Ti₂ZrN₃ [#164], neutral H interstitial, pure-element reservoirs, 24-atom supercell by DFT-PBEsol (remark: doubtful: it includes the strain energy of another functional's geometry) -> E_f 1.55 eV
cubic SrTiO3 [Pm-3m] by DFT (LDA) -> a 3.862 Å [lab value: a = 3.9 Å (cubic perovskite, ceramic, 298 K, powder XRD)]
NbSF₂ [#123] by DFT-PBEsol -> density of states within about 0.4 eV of the Fermi energy 0.460 states/eV per atom
HgCdSTe [#156], (112̄0) face, 8.7 Å thick film by PW91 -> calculated lowest direct band-gap energy E_dir 1.261 eV
Sn₂AuNi [#164], (112̄0) face, 4.2 Å thick film by DFT-PBE -> WF 4.22 eV
rock-salt NbC [Fm-3m], Ta substituting for Nb, 1 in 16 by LAK -> density of states within about 0.4 eV of the Fermi energy 0.344 states/eV per atom
Ga2TeSe [P-3m1], sheet, 1 layer by PBE+D3(BJ) (remark: doubtful) -> conduction band minimum below the vacuum level 4.18 eV
Be₂SeS [#115] by DFT (r2SCAN) -> ε∞ (isotropic average) 5.268, mean long-wavelength refractive index 2.295, extraordinary minus ordinary refractive index 0.000
Cu₃AgPt [#160] by EAM (force field) -> B0 141 GPa
CoB [#62], Mn at the Co position, 1 out of 16 by DFT (r2SCAN) (remark: doubtful: it includes the strain energy of another functional's geometry) -> ΔE_sub 0.31 eV
Cd₃Se₂Te [#36], (110) face, 13.0 Å thick film by DFT-PBEsol -> calculated bandgap energy 1.21 eV
Ga₆NbTa [#12] by PW91 -> density of states within about 0.4 eV of the Fermi energy 0.225 states/eV per atom
AgCo [#187], (112̄0) face, 6.8 Å thick film by DFT-PBE -> mean nearest-neighbor separation 2.487 Å, film thickness t from the outermost nuclear positions 5.838 Å, shortest interatomic contact 2.229 Å
Zn₃Cd₂S₅ [#160] by MACE-MPA-0 (machine-learned potential) -> average volume per atom 22.5 Å³ per atom
BiLi [#123], (110) face, 4.7 Å thick film by DFT-PBEsol -> WF 3.52 eV
W₂ZnCdO₈ [#3], neutral O monovacancy (site 2 of 4), pure-element reservoirs, 24-atom supercell by DFT-PBE -> E_f 4.04 eV